crystal & symmetry & case & method & remark & result \\
\hline
scheelite-type CaMoO4 & I4_1/a & (001)-oriented surface, 8.5 Å film & DFT (LDA) & - & conduction band minimum below the vacuum level 4.44 eV \\
ordered Sn0.1875Ge0.0625Si0.75 & Cm & neutral tin monovacancy (next to 3 Si and 1 Sn), 32-atom cell & MS-B86bl & - & mean density of states in a window of roughly ±0.4 eV centred on EF 0.131 states/eV per atom \\
Y2Zn2In & P4/mbm & lutetium dopant on an yttrium site, 1 in 12 & DFT-r2SCAN & - & mean density of states in a window of roughly ±0.4 eV centred on EF 0.654 states/eV per atom \\
ZrVCu2Ge4 & P4mm & indium dopant on a germanium site (next to 4 Cu and 4 V), 1 in 16 & PET-OMat-S (machine-learned potential) & - & substitutional energy 0.48 eV \\
Co4PtNi8 & C2/m & (001)-oriented surface, 10.2 Å film & PBEsol+DMFT & - & highest long-lived on-site d-electron moment in the paramagnetic (PM) phase 1.807 μB; maximum instantaneous local moment of a d shell 1.945 μB \\
Ta8Au & I4/mmm & (001)-oriented surface, 3.4 Å film & PET-OMAD-S (machine-learned potential) & - & surface energy σ 2.70 J m-2 \\
Na2ThAs2 & P-3m1 & - & r2SCAN-L & doubtful & hole eff. mass (directional harmonic avg.) 1.056 m0 \\
Ag2SnTe3 & Cc & selenium dopant on a tellurium site (site 3 of 3), 1 in 18 & DFT-r2SCAN & - & calculated occupied-unoccupied gap 0.093 eV \\
Ti3Al7 & C2/m & (110)-oriented surface, 7.5 Å film & r2SCAN+rVV10 & - & workfunction 4.14 eV \\
Ti5Sn3 & P6_3/mcm & yttrium dopant on a titanium site (15-fold site), 1 in 20 & SG4 & - & mean density of states in a window of roughly ±0.4 eV centred on EF 0.929 states/eV per atom \\
monoclinic LiBaPO4 & - & - & mBEEF & - & calculated widest band gap in the vicinity of the Fermi level 5.510 eV; calculated occupied-unoccupied gap 5.510 eV \\
SrMgAg & Pnma & - & PET-MAD-S 1.6 (machine-learned potential) & without LO-TO splitting & maximum zone-center phonon frequency (no LO-TO splitting) 200 cm-1 \\
Ca2MnI6 & P-31m & free-standing 2D crystal, 1 layer & r2SCAN+rVV10 & - & cleavage energy Ecl 0.17 J m-2 \\
InS & R-3m & free-standing 2D crystal, 3 layers & DFT (LDA) & - & hole eff. mass (directional harmonic avg.) 4.491 m0 \\
Hf3N4 & C2/m & (001)-oriented surface, 16.2 Å film & r2SCAN+rVV10 & - & conduction band minimum below the vacuum level 4.10 eV \\
Sr2NbO4 & I4/mmm & indium dopant on a niobium site, 1 in 5 & DFT-r2SCAN & - & mean density of states in a window of roughly ±0.4 eV centred on EF 0.266 states/eV per atom \\